{"formula": "ScInN2", "sg": "P3m1", "case": "-3% biaxial strain in the (0001) plane", "xc": "GW (G₀W₀@PBE)", "calculated band gap [eV]": 2.15}